Calculated properties

cubic LiAlCr4Te8 (space group F-43m, no. 216) was studied in r2SCAN+rVV10, where its enthalpy of formation equals -0.55 eV per atom. orthorhombic Ca5P9 (space group Fdd2, no. 43) was studied in r2SCAN, where its enthalpy of formation equals -0.92 eV per atom. trigonal K3Mg2PdF9 (space group P-3m1, no. 164) was studied in r2SCAN, where its enthalpy of formation equals -3.08 eV per atom. Within r2SCAN, TaNb14In (space group P4/mmm) is found to have an enthalpy of formation of -0.02 eV per atom.